Calculated properties

compound, theory, remark, result, experimental value
PtIn2(111) [Fm-3m]/TlSbTe2(0001) [R-3m], r2SCAN+rVV10, this method failed a lab check: work of separation, ideal work of separation 0.55 J/m², -
BaSnO3/KTa0.25Sb0.75O3 heterostructure on a (001) SrHf0.5Sn0.5O3 substrate, a dielectric-dependent hybrid + spin-orbit coupling, this method failed a lab check: barrier for electrons, CBO (KTa0.25Sb0.75O3 relative to BaSnO3) -0.662 eV, -
Pd(001) on HfO2(111) (baddeleyite structure), r2SCAN+rVV10, this method failed a lab check: a work of adhesion's change between two substrates, ideal work of separation 1.33 J/m²; work of adhesion Wad (at most 2γ_metal) 1.33 J/m²; wetting angle 112 deg, -
PdIn/β-Ga2O3(001) metal-semiconductor junction, r2SCAN with HSE06 band edges, this method failed its lab check, Schottky barrier height for electrons 0.90 eV; Schottky barrier height for holes 3.29 eV, -
ML h-BN/TaC(100) interface, r2SCAN+rVV10 with HSE06 band edges, -, Schottky barrier height for electrons 1.986 eV; Schottky barrier height for holes 3.635 eV, -
TiOs on AlN(0001), r²SCAN, -, γ_int 3.23 J/m², -
Ge(110) [Fd-3m]/CuInSe2(110) [I-42d] interface, r2SCAN+rVV10 with HSE06 band edges, -, VBO (Ge relative to CuInSe2) 0.74 eV, "the interface of Ge with CuInSe2: valence band offset 0.48 eV (Ge's edge is the higher, amorphous Ge on fractured CuInSe2, staggered gaps, photoemission)"
LaOF(001) [P4/nmm]/TaN(100) [Fm-3m], r2SCAN+rVV10, an idealized interface; this method failed its lab check, inverse areal capacitance of the interface with ions held fixed -0.4 m²/F; EOT adder in the frozen-ion approximation -0.1 Å, -